Calculated properties

GaZnTiTa (space group I-4m2), with the lattice vectors of ZrTiZnGa; DFT (r2SCAN); avg. NN distance r_NN 2.849 Å; average of the 12 shortest interatomic distances from the Ta site 2.884 Å
Sr3PbO4 (space group Pm-3m), on the lattice of Sr3CaO4; hybrid DFT (HSE06); avg. NN distance r_NN 2.539 Å; average of the 6 shortest interatomic distances from the Pb site 2.539 Å
Ca5Se4Te (space group Immm); DD-r2SCANH; calculated smallest valence-to-conduction band gap at the same k-point 3.416 eV
Ga3AlSb3As (space group Cm); hybrid DFT (HSE06); calculated smallest valence-to-conduction band gap at the same k-point 0.473 eV; hole conductivity effective mass (directional harmonic mean) 0.110 m_e